First-principles data

According to optB88-vdW//rev-vdW-DF2, SiF(CH$_3$)$_2$(ads) → Si(CH$_3$)$_2$(ads) + F(ads) on the Ir(111) surface (remark: not checked against measurements) has a ΔE$_{rxn}$ (species adsorbed separately) of 1.08 eV.
At the HSE06 (partly with r²SCAN force constants) + T-matrix and Boltzmann transport level, S on Ge's site in diamond-cubic Ge (space group Fd-3m) (charge +1, 1 unpaired electron, no free-carrier scattering, 1e20 defects/cm³) (remark: the same calculation in r2SCAN missed its lab check on dopants that give free carriers; leaves out scattering by the defect's spin or reorientation; from a small supercell, whose images affect the defect strongly) shows a thermal conductivity (lattice part, 200 K) of 44.4 W m⁻¹ K⁻¹, a thermal conductivity (lattice part, 400 K) of 26.9 W m⁻¹ K⁻¹ and a thermal conductivity (lattice part, 600 K) of 19.6 W m⁻¹ K⁻¹.
At the r²SCAN+rVV10 level, HfO$_2$:Sr (Pca2₁, 3.12% cation-site substitution, 1.56% of O sites vacant for charge balance) (coherent with the (111) plane of the polar phase at -2% biaxial strain, in its own most stable orientation, one SQS supercell (Hf$_{31}$SrO$_{63}$)) shows a Sr effective coordination number of 6.2, an average length of bonds to Sr of 2.420 angstrom, a Hf effective coordination number of 6.7, an average length of bonds to Hf of 2.114 angstrom, an O effective coordination number of 3.4 and an average length of bonds to O of 2.115 angstrom.
At the r²SCAN+rVV10 on rescaled PBEsol geometries level, the step along [001] on the (110) surface of W (space group Im-3m) (unreconstructed, one layer high, from the vicinal (210) surface with terraces 6.7 Å wide) (remark: this method missed its lab check) shows a step energy per repeat unit along the edge of 1027 meV and a step energy per unit length of 324.2 meV/Å.
According to r²SCAN+rVV10, the band of the bend of SiH bonded to three C (6 modes per cell) at the reacting site after the step Si-H* + SiMe3(NMe2) → Si-SiMe3* + HNMe2 on 4H-SiC(0001), with one H on each top Si atom (1.0 nm² cell) (remark: the product may have lower forms; less sure, as it couples to atoms that were held) has an intensity-weighted ⟨ν̃_harm⟩ of 791 1/cm and a harmonic wavenumber after deuteration (H → D) of 594 1/cm.
At the PBE0-D3(BJ) on r²SCAN+rVV10 geometries level, one HCl molecule in amorphous silicon oxycarbide with 9% C and no H (modelled as Si42C10O64) (at one cell's bottleneck, in a ring of 7 Si and 7 O atoms, centred 2.33 Å from the nearest atom of the undisturbed glass, closest contact H to O 2.19 Å) (remark: not checked against measurements; the glass is a bond-switching model; for the intact gas, which may also react with the glass) shows a permeation activation energy E$_P$ (maximum along the most favorable pathway through the glass, measured from the free gas) of 1.10 eV and a diffusion barrier (highest point on the lowest-barrier path through the glass, relative to the lowest-energy site) of 1.58 eV.
According to ωB97X-D3(BJ), gaseous SiMe3(dmae) (name: (2-dimethylaminoethoxy)trimethylsilane) has a center-to-ligand Si-C separation of 1.870 angstrom, a Si–O separation of 1.658 angstrom, a Si–N separation of 3.436 angstrom, a smallest angle subtended at silicon by two bonded carbon atoms of 109 °, a maximum C-Si-C angle of 110 ° and a smallest ∠(C–Si–N) of 75 °.
At the HSE06 on r²SCAN geometries level, an In atom (neighbours O at 2.08, 2.15, 2.15, 2.27 and 2.55 Å; nearest metal Zn at 3.13 Å; 2.15 Å from the defect) with the most spin in its sphere at an O vacancy (charge +1; the missing O was bonded to 2 In and 2 Ga; nearest metals In at 2.1 Å, Ga at 2.3 Å, In at 2.3 Å, Ga at 2.4 Å and In at 3.0 Å) in amorphous multicomponent oxide with In, Ga and Zn cations in a mole ratio of 3:2:1 (remark: a learned potential made the glass; it may ionize in a larger cell; this form is never the stable one in HSE06) shows a s-projected atomic spin population (PAW sphere) of 0.134 electrons, an atomic p spin population (PAW sphere) of 0.055 electrons and a d contribution to the atomic spin moment inside the PAW sphere of 0.005 electrons.